| Formula | Space group | System | Functional | Result |
|---|---|---|---|---|
| ScB3N4 | Amm2 | Imm2-ordered | B3PW91 | median energy of the optical transitions 8.502 eV |
| In2Al4PSb5 | P3m1 | at the lattice parameters of In2Ga4PSb5 | r²SCAN | median energy of the optical transitions 3.796 eV |
| HfRuFeGe | F-43m | - | SCAN+rVV10 | median energy of the optical transitions 2.933 eV |
| magnesium orthosilicate | P-3m1 | -2.25% [1-100] uniaxial strain | r²SCAN | median energy of the optical transitions 13.31 eV; energy relative to the unstrained cell 2.841 meV/atom; uniaxial stress, positive in tension -3.750 GPa |
| Ag2CdSnTe4 | I-42m | +2% [001] uniaxial strain | MGGAC | median energy of the optical transitions 4.347 eV |
| PbBi2S4 | Cmcm | - | MS-B86bl | median energy of the optical transitions 3.094 eV |
| InWN3 | Pmc21 | at the lattice parameters of YWN3 | RS-DDH | median energy of the optical transitions 4.300 eV |
| S | Cmcm | - | HSE06+BSE | median energy of the optical transitions 2.899 eV |
| chalcopyrite magnesium silicon arsenide | - | ε_biax = -1.5% in the (100) plane | HLE17 | median energy of the optical transitions 4.734 eV |
| diantimony trioxide | C2/m | - | HSE06+D3 | median energy of the optical transitions 6.472 eV |
| HfO3 | Cmcm | +0.5% biaxial strain in the (010) plane | r2SCAN+D3(BJ) | median energy of the optical transitions 10.04 eV; energy relative to the unstrained cell 0.502 meV/atom; mean in-plane stress, positive in tension 1.734 GPa |
| PdGeO3 | C2/m | - | r2SCAN+rVV10 | median energy of the optical transitions 6.151 eV |
| ordered Ga0.5Al0.5P0.625As0.375 | Pmm2 | under 8 GPa | mBJ | median energy of the optical transitions 5.388 eV |
| SrBi2O6 | P-31m | +3% [11-20] uniaxial strain | MS1 | median energy of the optical transitions 6.900 eV; energy relative to the unstrained cell 4.907 meV/atom; uniaxial stress, positive in tension 3.406 GPa |
| ordered CuIn0.5Al0.5Se2 | C2 | - | r²SCAN | median energy of the optical transitions 4.694 eV; energy relative to the I-42m order -1.044 meV/atom |
| AgBC4P4 | P-43m | - | G0W0+BSE | median energy of the optical transitions 7.582 eV |